DFT (PBEsol) predicts that the (101̄0) surface of Hf₆AlAs₂ [P6̄2m, #189] (6.3 Å thin film) has a density of states within about 0.2 eV of the Fermi level of 1.263 states/eV per atom.
HISS gives F_{O} (site 6 of 7) in K₃Na₃Nb₈P₅O₃₅ [R32, #155] (1/35 substitution) (remark: doubtful: the average over energy may be far from the value at the Fermi level itself, and can even change the other way) a density of states within about 0.4 eV of the Fermi level of 0.108 states/eV per atom.
hybrid DFT (HSE06) gives the (101̄0) surface of PdNi₅ [P3̄m1, #164] (4.4 Å thin film) a calculated band gap of 0.0 eV.
DFT (PBEsol) gives the (010) surface of Sc2MnFeCGe2 [Cm] (3.7 Å film) a work function of 4.2 eV.
RS-DDH+SOC predicts that HgZn₅Se₆ [P1, #1] has a calculated widest gap near the Fermi level of 1.492 eV and a calculated gap between filled and empty levels of 1.492 eV.
MACE-MPA-0 (machine-learned potential) gives ZrNi₆Si₆ [P6/mmm, #191] a volume of 12 Å³ per atom.
DFT (PBEsol) predicts that AgGeSiP3 [P1] has a volume of 20 Å³ per atom.
HISS predicts that the (1 1 0) surface of WRu₂Zn [P4/mmm, #123] (4.3 Å thin film) has a calculated band gap of 0.0 eV.
SCAN gives Ge₈Se₅S₃ [Cm, #8] (remark: doubtful: it includes the strain energy of another functional's geometry) a formation energy of -0.2 eV per atom.
mBJ gives zinc-blende BeS a calculated widest gap near the Fermi level of 4.369 eV and a calculated gap between filled and empty levels of 4.369 eV. Experiment gives BeS (F-43m) a band gap of 5.5 eV.
N12 predicts that Sc_{Mo} (site 1 of 3) in Mo₃SnS₇Te [P3m1, #156] (1/9 substitution) has a density of states within about 0.4 eV of the Fermi level of 0.191 states/eV per atom.
HSEsol gives a (001) film of ScSe2 (about 10 Å thick, with S for the outermost Se) a calculated smallest direct gap of 2.127 eV.